Simulation summary

Crystal	Symmetry	System	Theory	Remark	Result
Cu (copper)	Fm$\bar{3}$m	ordered alloy formed by replacing 1 out of every 16 Cu atoms with Mg, charge-neutral Cu$_{15}$Mg supercell (Im-3m)	DFT-PBEsol	-	mean lattice constant a (of the host's cell) 3.599 Å
interstitial H near the interface of amorphous Al2O3 on SnO(001)	-	0.0 Å into SnO from interface 1, bonded to 1 O in charge state +1 and to 1 Sn in charge state -1	HSE06+D3(BJ)	one site in one model; a metastable level; includes a wider rearrangement of the stack; the H stays a proton, with its electrons on the stack's own atoms; this method missed its lab check; includes rebonding	mass-weighted displacement ΔQ between the charge states (0/-1) 14.5 amu^½ Å